## In₃Sc₂N₅ [C2/m], +2% axial strain in the [001] direction
LDA results
conduction-band effective mass: 0.17 mₑ

## Ca₄As₂HBr [R3̄m]
rMS-RPBEl results
conduction-band effective mass: 0.65 mₑ

## C₂H₁₂B₂N₂ [P2₁/c]
BEEF-vdW results
conduction-band effective mass: 1.46 mₑ

## SnPt₂S₃Se₃ [P3m1]
r2SCAN+D3(BJ) results
conduction-band effective mass: 0.54 mₑ

## Mg₇S₅Se₂ [R3̄m], biaxially strained by -0.8% in the (0001) plane
mBJ results
conduction-band effective mass: 0.37 mₑ

## ScPb₂TaO₆ [P4/mmm]
PBEsol results
remark: doubtful
conduction-band effective mass: 0.44 mₑ

## AlIn₃S₄ [Cc]
PBEsol results
conduction-band effective mass: 0.32 mₑ

## Au₃PSSe₃ [Cm]
HSE06 results
remark: doubtful: it relaxed to a cell whose proportions differ from the given one's by over 8%
conduction-band effective mass: 0.30 mₑ

## Sc₂InGaO₆ [R3]
AM05 results
conduction-band effective mass: 0.43 mₑ

## KSrAs [P4/nmm], at the lattice parameters of KSrSb
r2SCAN results
conduction-band effective mass: 0.22 mₑ

## hafnium trisulfide [P2₁/m]
rev-vdW-DF2 results
conduction-band effective mass: 0.64 mₑ

## La2GeCl2 [R-3m]
rev-vdW-DF2 results
conduction-band effective mass: 0.35 mₑ

## tetragonal calcium titanate, -2.25% axial strain in the [001] direction
HSE06 results
remark: doubtful
conduction-band effective mass: 0.74 mₑ

## C₇H₄NiO₂S₇ [C2/c], under 1 GPa pressure
rVV10 results
conduction-band effective mass: 3.19 mₑ

## CClN [Pmmn]
LDA results
conduction-band effective mass: 1.02 mₑ

## Cd3MgS2Te2 [Pm]
PBEsol results
remark: doubtful: the gap is so narrow that the bands may be inverted
conduction-band effective mass: 0.08 mₑ